Calculated properties

crystal & symmetry & case & method & result \\
\hline
monoclinic TaMo (010) surface & C2/m & 4.5 Å film & HISS+SOC & calculated band-gap energy 0.00 eV \\
monoclinic RbGeF$_2$Cl & P2$_1$/m & - & PET-MAD-S 1.6 (machine-learned potential) & ΔE$_f$ -2.27 eV atom⁻¹ \\